Computed values

Crystal; Space group; Functional; Bulk modulus [GPa]
Sc2MgAu2; P4/mbm; DFT-r2SCAN; 95
hexagonal TbPdIn; P-62m, No. 189; DFT-r2SCAN; 96
tetragonal Al2AsP; I-42d, No. 122; DFT-r2SCAN; 83
orthorhombic La2Pd2Pt; Immm, No. 71; DFT-r2SCAN; 90